DFT results

1. amorphous InGaZnO4 (cooled at 3 K/ps), O atom (neighbours Ga at 1.81 Å (which has 4 O), Ga at 1.82 Å (4 O), Zn at 2.01 Å (5 O)), defect-free, quenched sample 6, 1 eV broadening, energy scale calibrated to ZnO's measured peak: r2SCAN with a full core hole (remark: such values missed their lab check; a learned potential made the glass) E_onset (O K-edge, σ = 0.25 Mb) 532.56 eV, centroid energy of the O K-edge absorption spectrum between 528 and 548 eV 538.99 eV, location of the 1st of 2 maxima in the O K-edge absorption cross-section 535.4 eV, energy of the 2nd of 2 peaks in the O K-edge XANES 543.5 eV
2. amorphous In-Ga-Zn oxide (In:Ga:Zn = 10:1:1), O atom (neighbours In at 2.01 Å (which has 5 O), In at 2.08 Å (6 O); 3.85 Å from the defect) at an O vacancy (charge +2; the missing O was bonded to 2 In and 1 Ga; nearest metals Ga at 1.3 Å, In at 2.4 Å, In at 2.5 Å, Zn at 2.9 Å and In at 3.3 Å), 1 eV broadening, energy scale calibrated to ZnO's measured peak: r2SCAN with half a core hole (remark: such values missed their lab check; a learned potential made the glass; includes a lasting rearrangement of the glass) E_onset (O K-edge, σ = 0.25 Mb) 530.20 eV, centroid energy of the O K-edge absorption spectrum between 528 and 548 eV 538.11 eV, location of the 1st of 4 maxima in the O K-edge absorption cross-section 532.8 eV, energy of the 2nd of 4 peaks in the O K-edge XANES 534.7 eV, O K-edge XAS peak energy E_peak (3rd of 4) 541.1 eV, oxygen K-edge absorption peak energy (4th of 4 peaks) 544.7 eV
3. amorphous indium gallium zinc oxide with an atomic ratio of In:Ga:Zn = 4:2:3, O atom (of those within 4 Å) whose 1s level changes most at an O vacancy (charge +2): r2SCAN with half a core hole (remark: such values missed their lab check; a learned potential made the glass; some sites aren't minima in HSE06; some sites include a lasting rearrangement of the glass) ⟨E_onset⟩ of O K-edge XAS over the 3 sites bound to 3 In and 1 Zn (σ = 0.25 Mb, 1 eV smearing, energy scale set by the measured ZnO peak) 530.86 eV, centre of gravity of the oxygen K-edge absorption spectrum over 528–548 eV, with 1 eV broadening and calibration to the measured peak of ZnO, averaged across 24 sites 538.61 eV, min E_centroid across 24 sites for O K-edge XAS (528–548 eV, 1 eV broadening, calibrated on the measured ZnO peak) 537.87 eV, max E_centroid across 24 sites for O K-edge XAS (528–548 eV, 1 eV broadening, calibrated on the measured ZnO peak) 539.38 eV, O K-edge centroid scatter (1σ, 24 sites) 0.40 eV, E_centroid (O K-edge XAS, 528–548 eV, 1 eV broadening, calibrated to expt. ZnO peak, avg. of the 5 sites bonded to 2 In + 1 Ga + 1 Zn) 538.76 eV
4. amorphous indium gallium zinc oxide with an atomic ratio of In:Ga:Zn = 1:2:1, O atom (neighbours Ga at 1.85 Å (which has 4 O), Ga at 1.87 Å (4 O), Zn at 1.94 Å (3 O); 2.62 Å from the defect) at an O vacancy (charge 0; the missing O was bonded to 2 In, 1 Ga and 1 Zn; nearest metals Zn at 1.7 Å, In at 2.1 Å, In at 2.1 Å, Ga at 2.5 Å and In at 3.3 Å), broadened by 1 eV, energy scale aligned to the experimental peak of ZnO: LAK with a full core hole on r2SCAN geometries (remark: such values missed their lab check; a learned potential made the glass) E_onset (O K-edge, σ = 0.25 Mb) 532.44 eV, centroid energy of the O K-edge absorption spectrum between 528 and 548 eV 538.74 eV, location of the 1st of 4 maxima in the O K-edge absorption cross-section 534.6 eV, energy of the 2nd of 4 peaks in the O K-edge XANES 537.2 eV, O K-edge XAS peak energy E_peak (3rd of 4) 543.5 eV, oxygen K-edge absorption peak energy (4th of 4 peaks) 546.3 eV
5. amorphous InGaO_x (In/Ga = 1/2), O atom (neighbours Ga at 1.90 Å (which has 5 O), In at 2.04 Å (6 O), In at 2.07 Å (5 O); 3.62 Å from the defect) at an O vacancy (charge 0; the missing O was bonded to 1 In and 2 Ga; nearest metals Ga at 1.4 Å, Ga at 2.0 Å, In at 2.1 Å, Ga at 3.4 Å and Ga at 3.4 Å), broadened by 1 eV, energy scale aligned to the experimental peak of ZnO: LAK with a full core hole on r2SCAN geometries (remark: such values missed their lab check; a learned potential made the glass) E_onset (O K-edge, σ = 0.25 Mb) 531.43 eV, centroid energy of the O K-edge absorption spectrum between 528 and 548 eV 538.87 eV, location of the 1st of 2 maxima in the O K-edge absorption cross-section 532.4 eV, energy of the 2nd of 2 peaks in the O K-edge XANES 538.4 eV
6. amorphous In-Zn oxide (In:Zn = 1:3), O atom (neighbours Zn at 1.93 Å (which has 4 O), Zn at 1.98 Å (4 O), Zn at 2.03 Å (4 O), In at 2.25 Å (5 O)), defect-free, quenched sample 7, 1 eV broadening, energy scale calibrated to ZnO's measured peak: r2SCAN with half a core hole (remark: such values missed their lab check; a learned potential made the glass) E_onset (O K-edge, σ = 0.25 Mb) 531.73 eV, centroid energy of the O K-edge absorption spectrum between 528 and 548 eV 538.55 eV, location of the 1st of 4 maxima in the O K-edge absorption cross-section 534.4 eV, energy of the 2nd of 4 peaks in the O K-edge XANES 536.6 eV, O K-edge XAS peak energy E_peak (3rd of 4) 544.1 eV, oxygen K-edge absorption peak energy (4th of 4 peaks) 546.8 eV
7. amorphous GaZnO_x (Ga/Zn = 1/5), O atom (neighbours Zn at 1.96 Å (which has 4 O), Zn at 1.99 Å (3 O), Zn at 2.06 Å (4 O), Zn at 2.10 Å (5 O); 2.49 Å from the defect) at an O vacancy (charge 0; the missing O was bonded to 1 Ga and 2 Zn; nearest metals Zn at 1.6 Å, Zn at 1.6 Å, Ga at 1.6 Å, Zn at 3.2 Å and Zn at 3.4 Å), broadened by 1 eV, energy scale aligned to the experimental peak of ZnO: r2SCAN with a full core hole (remark: such values missed their lab check; a learned potential made the glass) E_onset (O K-edge, σ = 0.25 Mb) 531.16 eV, centroid energy of the O K-edge absorption spectrum between 528 and 548 eV 538.66 eV, location of the 1st of 3 maxima in the O K-edge absorption cross-section 534.4 eV, energy of the 2nd of 3 peaks in the O K-edge XANES 540.5 eV, O K-edge XAS peak energy E_peak (3rd of 3) 543.1 eV
8. amorphous InGaO_x (In/Ga = 1/1), O atom (neighbours In at 2.09 Å (which has 5 O), In at 2.10 Å (6 O), In at 2.16 Å (5 O)), quenched sample no. 5, free of defects, convolved with a 1 eV broadening function, energies calibrated on the observed peak of ZnO: r2SCAN with a full core hole (remark: such values missed their lab check; a learned potential made the glass) E_onset (O K-edge, σ = 0.25 Mb) 531.11 eV, centroid energy of the O K-edge absorption spectrum between 528 and 548 eV 538.39 eV, location of the 1st of 4 maxima in the O K-edge absorption cross-section 532.3 eV, energy of the 2nd of 4 peaks in the O K-edge XANES 536.2 eV, O K-edge XAS peak energy E_peak (3rd of 4) 538.8 eV, oxygen K-edge absorption peak energy (4th of 4 peaks) 546.0 eV
9. amorphous indium gallium zinc oxide with an atomic ratio of In:Ga:Zn = 3:1:2, O atom (neighbours Ga at 1.93 Å (which has 4 O), Zn at 1.98 Å (4 O), In at 2.27 Å (5 O), In at 2.31 Å (6 O); 2.77 Å from the defect) at an O vacancy (charge +2; the missing O was bonded to 2 In, 1 Ga and 1 Zn; nearest metals In at 1.9 Å, Ga at 2.0 Å, In at 2.6 Å, In at 2.9 Å and Zn at 3.2 Å), broadened by 1 eV, energy scale aligned to the experimental peak of ZnO: r2SCAN with half a core hole (remark: such values missed their lab check; a learned potential made the glass; includes a lasting rearrangement of the glass) E_onset (O K-edge, σ = 0.25 Mb) 531.97 eV, centroid energy of the O K-edge absorption spectrum between 528 and 548 eV 538.43 eV, location of the 1st of 2 maxima in the O K-edge absorption cross-section 534.8 eV, energy of the 2nd of 2 peaks in the O K-edge XANES 536.4 eV
10. amorphous GaZnO_x (Ga/Zn = 5/1), O atom (neighbours Ga at 1.81 Å (which has 4 O), Ga at 1.89 Å (5 O), Ga at 2.02 Å (5 O)), quenched sample no. 1, free of defects, convolved with a 1 eV broadening function, energies calibrated on the observed peak of ZnO: r2SCAN with half a core hole (remark: such values missed their lab check; a learned potential made the glass) E_onset (O K-edge, σ = 0.25 Mb) 532.92 eV, centroid energy of the O K-edge absorption spectrum between 528 and 548 eV 539.39 eV, location of the 1st of 3 maxima in the O K-edge absorption cross-section 535.0 eV, energy of the 2nd of 3 peaks in the O K-edge XANES 539.9 eV, O K-edge XAS peak energy E_peak (3rd of 3) 547.0 eV
11. amorphous In-Ga-Zn oxide (In:Ga:Zn = 2:1:3), O atom (neighbours Ga at 1.98 Å (which has 5 O), Zn at 2.02 Å (6 O), In at 2.22 Å (5 O), In at 2.30 Å (6 O)), defect-free, quenched sample 3, 1 eV broadening, energy scale calibrated to ZnO's measured peak: LAK with a full core hole on r2SCAN geometries (remark: such values missed their lab check; a learned potential made the glass) E_onset (O K-edge, σ = 0.25 Mb) 531.63 eV, centroid energy of the O K-edge absorption spectrum between 528 and 548 eV 538.47 eV, location of the 1st of 3 maxima in the O K-edge absorption cross-section 533.0 eV, energy of the 2nd of 3 peaks in the O K-edge XANES 535.3 eV, O K-edge XAS peak energy E_peak (3rd of 3) 539.3 eV